Computed values

compound & case & method & remark & result \\
\hline
(110)-oriented rutile TiO$_2$ whose chlorinated surface holds 2.6 terminal and 2.6 bridging Cl ligands per square nanometre & etch step *TiCl + *O + HF(g) + H2O(g) → *TiCl-F + *O-H + H2O(g) (HF splitting its H-F bond over TiCl and O, with H2O as the proton's relay), 1.15 nm² slab cell & rev-vdW-DF2//r2SCAN+rVV10 & not checked against measurements; includes the strain of a crowded layer; sensitive to the slab's thickness & coadsorption energy of the two molecules before reaction (negative = bound) -1.82 eV \\
α-cristobalite SiO$_2$(101) slab terminated by 4.9 single Si–OH groups per nm² of surface & etch step (*CH2)Si(CH3)3 + HF(g) + NH3(g) → *CH3 + NH3(g) + SiF(CH3)3(g) (HF breaking the last Si-C back bond, with NH3 as the proton's relay), A$_{cell}$ = 1.63 nm² & HSE06-D3(BJ)//r2SCAN+rVV10 with a CCSD(T) cluster correction & not checked against measurements & coadsorption energy E$_{coads}$ of both reactant molecules (negative = bound) -1.38 eV; ΣE(isolated products) − ΣE(isolated reactants) -1.18 eV; ΔE (separated reactants → adsorbed products) -2.15 eV; total desorption energy of the two gaseous products 0.97 eV \\
Ge(110), with one H on each top Ge atom & etch step (*Ge)(*GeH)Ge(OH)2 + H2O(g) + H2O(g) → (*GeH)Ge(OH)3 + *GeH + H2O(g) (H2O breaking the Ge-Ge back bond, with a second H2O as the proton's relay; once the site has reacted with 1 H2O), 1.36 nm² cell & r2SCAN+rVV10 & not checked against measurements & coadsorption energy E$_{coads}$ of both reactant molecules (negative = bound) -1.05 eV; ΣE(isolated products) − ΣE(isolated reactants) -0.41 eV; ΔE (separated reactants → adsorbed products) -0.68 eV; desorption energy of the gas-phase product 0.27 eV \\
β-Si$_3$N$_4$(0001) terminated with 6.0 NH$_2$ and 6.0 NH groups per nm² & reaction N-WCl4* + NH3 + NH3 → N-WCl3(NH2)* + NH3·HCl (co-reactant's ligand exchange; following N-H* + WCl5 → N-WCl4* + HCl; the grafted W is bonded to one N of the surface; one surface proton has also moved), in-plane supercell area 1.50 nm² & RPBE//r2SCAN+rVV10 & not checked against measurements & coadsorption energy of the two molecules prior to reaction (negative when bound) -0.57 eV; ΔE$_{rxn}$ from the separated reactants to the adsorbed products, prior to desorption 0.03 eV \\
amorphous Si$_2$N$_2$O surface with 1.7 NH$_2$/nm², 3.4 OH/nm² and 3.4 NH/nm² & etch step (*NH)(*O)SiF2 + HF(g) + HF(g) → (*NH)SiF3 + *OH + HF(g) (HF breaking the Si-O back bond, with a second HF as the proton's relay; once the site has reacted with 1 HF), reacting Si with initial Si–F 1.58, 1.60 Å, Si–O 1.62 Å and Si–N 1.68 Å, 1.62 Å bond cleaved, 1.18 nm² supercell & rev-vdW-DF2//r2SCAN+rVV10 & not checked against measurements; a proton is already shared or passed in the adsorbed state; one patch of a glass that a learned potential made; one site of one small amorphous model; the surface is metastable, as it has a lower form & coadsorption energy E$_{coads}$ of both reactant molecules (negative = bound) -1.67 eV \\